formula & case & method & remark & mean reaction energy (from zero up to this coverage) [eV] \\
\hline
H-terminated 4H-SiC(0001) (one H per top Si) with 9.2 H per nm² replaced by Br & reaction H(surface) + 1/2 Br2(g) → Br(surface) + 1/2 H2(g), periodic surface cell, 0.98 nm² in area & r²SCAN+rVV10 & this method missed its lab check on metals; a rebuilt layer, which a real surface needn't reach; on the hexagonally stacked one of this polytype's two terraces & -0.86 \\